Compound  Space group  System  Theory  Result  lab value
hexagonal zirconium monoxide  -  -  r²SCAN  average DOS within approximately ±0.2 eV of the Fermi level 0.029 states/eV per atom  -
TiTaRe3  Fmm2  external pressure of 20 GPa  AM05  average DOS within approximately ±0.2 eV of the Fermi level 0.595 states/eV per atom  -
rhenium trioxide  P6/mmm  -  r2SCAN+SOC  average DOS within approximately ±0.2 eV of the Fermi level 0.193 states/eV per atom; average Fermi velocity 7.326 10⁵ m/s  -
RhMn  Pm-3m  -  WC  average DOS within approximately ±0.2 eV of the Fermi level 0.790 states/eV per atom; average Fermi velocity 3.966 10⁵ m/s; spin polarization P close to the Fermi level 79.57 %; maximum local spin moment 3.464 μB  RhMn (tetragonal CuAu (L1_0) type, P4/mmm): ordered moment = 2.3 μB (for Mn, 77 K, neutron diffraction)
Ti2CoAl  I4/mmm  -  DFT-LDA  average DOS within approximately ±0.2 eV of the Fermi level 0.960 states/eV per atom; spin polarization P close to the Fermi level 8.63 %; maximum local spin moment 0.389 μB  -
CoAl  P213  on the lattice of PtAl  r²SCAN  average DOS within approximately ±0.2 eV of the Fermi level 0.908 states/eV per atom; spin polarization P close to the Fermi level -72.84 %; maximum local spin moment 1.302 μB  -
La3Au2  I4/mmm  -  HISS  average DOS within approximately ±0.2 eV of the Fermi level 0.809 states/eV per atom  -
Ti3NbNi2  P4/mmm  -  DFT-LDA  average DOS within approximately ±0.2 eV of the Fermi level 1.261 states/eV per atom  -
CaPdSn2  Cmcm  at 6 GPa  r²SCAN  average DOS within approximately ±0.2 eV of the Fermi level 0.299 states/eV per atom  -
PbHgSe2  P4/mmm  -  BEEF-vdW  average DOS within approximately ±0.2 eV of the Fermi level 0.346 states/eV per atom  -
MgRh4CoGa2  P4/mmm  -  HSE  average DOS within approximately ±0.2 eV of the Fermi level 0.291 states/eV per atom; spin polarization P close to the Fermi level -12.13 %; maximum local spin moment 2.471 μB  -
Pt7In3  C2/m  -  AM05  average DOS within approximately ±0.2 eV of the Fermi level 0.555 states/eV per atom  -
Zr2Pt6B  Fm-3m  -  DFT-LDA  average DOS within approximately ±0.2 eV of the Fermi level 1.105 states/eV per atom  -
Fe2RuAl3  P4/mmm  -  HLE17  average DOS within approximately ±0.2 eV of the Fermi level 0.626 states/eV per atom; spin polarization P close to the Fermi level -53.47 %; maximum local spin moment 2.228 μB  -
Y2NiZn3  Pmm2  -  rMS-RPBEl  average DOS within approximately ±0.2 eV of the Fermi level 0.772 states/eV per atom  -
Ni3AgSn2Sb  Cm  external pressure of 16 GPa  LAK  average DOS within approximately ±0.2 eV of the Fermi level 0.345 states/eV per atom  -
Y2Pd3ZnSi4  P-4m2  -2% (001) biaxial strain  r²SCAN  average DOS within approximately ±0.2 eV of the Fermi level 0.285 states/eV per atom; direction-averaged in-plane stress σip (positive for tension) -1.393 GPa  -
MnFe2MgN  P4/mmm  -1% biaxial strain in the (001) plane  DFT-LDA  average DOS within approximately ±0.2 eV of the Fermi level 0.906 states/eV per atom; spin polarization P close to the Fermi level -17.55 %; maximum local spin moment 1.295 μB  -
La5Ag4Al  P4/mmm  -  HSE  average DOS within approximately ±0.2 eV of the Fermi level 0.562 states/eV per atom  -
SnSiN2  P-6m2  -  LDA (VWN)  average DOS within approximately ±0.2 eV of the Fermi level 0.528 states/eV per atom; average Fermi velocity 4.177 10⁵ m/s  -
Sc2FeAl4Ga2  I4/mmm  -  HSEsol  average DOS within approximately ±0.2 eV of the Fermi level 0.325 states/eV per atom; arithmetic mean of the Voigt and Reuss shear moduli 57.26 GPa; aggregate Young's modulus Y (VRH) 144.3 GPa; elastic stiffness coefficient c11 183.6 GPa; elastic stiffness coefficient c12 62.50 GPa; elastic stiffness coefficient c13 52.15 GPa  -
Hf6NiGa2  P-62m  -  AM05  average DOS within approximately ±0.2 eV of the Fermi level 1.023 states/eV per atom  -
Ca3LaSe4  Cmmm  -2.25% uniaxial strain along [010], other dimensions held  r²SCAN  average DOS within approximately ±0.2 eV of the Fermi level 0.267 states/eV per atom; E_strain 6.137 meV/atom; uniaxial tensile stress (negative in compression) -3.337 GPa  -
HfTiS2Se2  P-3m1  -1% (0001) biaxial strain  r2SCAN+rVV10  average DOS within approximately ±0.2 eV of the Fermi level 0.205 states/eV per atom  -
NbMnRuGa  F-43m  -  DFT-LDA  average DOS within approximately ±0.2 eV of the Fermi level 0.920 states/eV per atom; average Fermi velocity 2.286 10⁵ m/s; spin polarization P close to the Fermi level -62.93 %; maximum local spin moment 0.741 μB; magnetocrystalline anisotropy per atom (positive favours an easy axis over an easy plane) 0.000 meV/atom; MAE density (easy axis if positive) 0.000 MJ/m³  -
FeRh4ZnIn2  P4/mmm  -  HSE12  average DOS within approximately ±0.2 eV of the Fermi level 0.142 states/eV per atom; spin polarization P close to the Fermi level -25.35 %; maximum local spin moment 3.812 μB  -
Bi3S4  R-3m  +1.6% biaxial strain in the (0001) plane, other dimensions held  DFT-LDA  average DOS within approximately ±0.2 eV of the Fermi level 0.359 states/eV per atom; E_strain 5.252 meV/atom; direction-averaged in-plane stress σip (positive for tension) 2.195 GPa  -
FeNi5Pd  Imm2  -  GGA-PBEsol  average DOS within approximately ±0.2 eV of the Fermi level 1.299 states/eV per atom; spin polarization P close to the Fermi level -75.06 %; maximum local spin moment 2.784 μB  -
NiPdHg2  P4/mmm  -  AM05  average DOS within approximately ±0.2 eV of the Fermi level 0.377 states/eV per atom  -
rock-salt yttrium monoselenide  Fm-3m  -  r2SCAN+SOC  average DOS within approximately ±0.2 eV of the Fermi level 0.489 states/eV per atom; average Fermi velocity 8.583 10⁵ m/s  -
ZrNb2Ti3Ge2Si  Amm2  -  r2SCAN-L  average DOS within approximately ±0.2 eV of the Fermi level 0.346 states/eV per atom  -
rhombohedral LaCuO3  -  uniaxial strain ∥ [11-20]: +2%  BEEF-vdW  average DOS within approximately ±0.2 eV of the Fermi level 0.294 states/eV per atom; E_strain 2.882 meV/atom; uniaxial tensile stress (negative in compression) 2.938 GPa  -